Calculated properties

Within DFT (PBEsol), the (100) surface of Pt2Ni (I4/mmm) (4.1 Å film) is found to have a work function φ of 5.15 eV.
Within vdW-DF2, hexagonal diplutonium trioxide(0001) (t$_{film}$ = 11.7 Å) (remark: doubtful) is found to have a work function φ of 3.65 eV.